Calculations on Zn3CaS4 (I-42m, no. 121) with DFT (r2SCAN) yield a mass density of 3.43 g/cm3, a signed distance to the hull of all other phases (positive above) of 133 meV atom⁻¹ and an energy of cohesion of 3.51 eV atom⁻¹.

Calculations on VNb4N5 (P6_3/mmc, no. 194) with DFT (r2SCAN) yield a mass density of 7.75 g/cm3, a signed distance to the hull of all other phases (positive above) of 36 meV atom⁻¹, an energy of cohesion of 6.74 eV atom⁻¹ and a density of states at the Fermi energy of 0.09 per eV per atom.

Calculations on GeTa2O7 (Pnma, no. 62) with r²SCAN+rVV10 yield a mass density of 7.47 g/cm3, a signed distance to the hull of all other phases (positive above) of 52 meV atom⁻¹ and an energy of cohesion of 6.78 eV atom⁻¹.

Calculations on Ni5S8 (R-3m, no. 166) with r²SCAN+rVV10 yield a mass density of 4.62 g/cm3, an energy of cohesion of 4.10 eV atom⁻¹ and a density of states at the Fermi energy of 0.588 per eV per atom.

Calculations on ScMo2(BO3)3 (P-3c1) with r²SCAN+U yield a mass density of 4.52 g/cm3 and a signed distance to the hull of all other phases (positive above) of 0 meV atom⁻¹.

With r²SCAN+U, we obtain for V2LaBaO6 (P4_2/mmc, no. 131) a mass density of 6.49 g/cm3 and a signed distance to the hull of all other phases (positive above) of 28 meV atom⁻¹.

Calculations on Ti2Y2CaO7 (Cm, no. 8) with r²SCAN+U yield a mass density of 4.73 g/cm3 and a signed distance to the hull of all other phases (positive above) of 49 meV atom⁻¹.

With DFT (r2SCAN), we obtain for Nb2FeNiLaCa2SrO12 (Cc, no. 9) a mass density of 5.42 g/cm3, a signed distance to the hull of all other phases (positive above) of 28 meV atom⁻¹ and an energy of cohesion of 6.19 eV atom⁻¹.